Within r2SCAN+rVV10, monoclinic PaY$_2$Rb$_3$Te$_6$ (C2/m, #12) is found to have a number of 4p electrons per rubidium atom in filled states of 6.0, an occupied Rb 4p band center relative to the Fermi level of -12.89 eV, a number of 4d electrons per yttrium atom in filled states of 1.8, a number of 6d electrons per protactinium atom in filled states of 2.3, a number of 5f electrons per protactinium atom in filled states of 2.0 and an occupied Pa 5f band center relative to the Fermi level of -0.80 eV.